Q: What does DFT (r2SCAN) give for the O_N-N_O associate in sinoite (disilicon dinitride oxide) (charge 0, atom: Si with 4 N at 1.63 to 1.75 Å, 1.6 Å from the defect)?
A: The ground-state Bader charge of Si is 3.09 e and the defect-induced change in the Bader charge on silicon is -0.04 e.

Q: What does r2SCAN on r2SCAN+rVV10 geometries give for a surface Si atom (bonded to 3 Si, and to O of the adsorbate; 0.4 Å below the adsorbate-free surface's top heavy atom) beside intact adsorbed HCHO on bare Si(100), with buckled dimers (p(2×2)) (coverage 0.85 per nm²)?
A: The ground-state Bader charge of Si is 0.87 e and the Bader atomic charge q(Si) in the core-hole final state, hole charge counted is -0.25 e.

Q: What does r2SCAN on r2SCAN+rVV10 geometries give for a surface Si atom (bonded to 3 O, and to O of the adsorbate; 3.1 Å below the adsorbate-free surface's top heavy atom) beside reacted MeCHO (inserted into a surface Si-O bond) on dehydrated amorphous SiO2 surface exposing strained silicon atoms and bearing 1.4 free OH groups per square nanometer (coverage 0.69 per nm²) (remark: one small patch, and a learned potential made the glass; the surface is metastable, as it has a lower form; other products may be lower)?
A: The ground-state Bader charge of Si is 3.23 e and the Bader atomic charge q(Si) in the core-hole final state, hole charge counted is 3.48 e.

Task: estimate the r2SCAN on r2SCAN+rVV10 geometries result for a surface Si atom (bonded to 3 Ni, and to O and Ru of the adsorbate; 0.2 Å above the adsorbate-free surface's top heavy atom) beside reacted RuO4 (split into O3Ru (on Ni and Si) and O (on Si)) on bare NiSi(010), in the setting Pnma, whose b is the shortest axis (coverage 0.89 per nm²) (remark: the thin slab distorts; the surface is metastable, as it has a lower form; other products may be lower).
Answer: ground-state Bader charge of Si 1.11 e and Bader atomic charge q(Si) in the core-hole final state, hole charge counted 0.46 e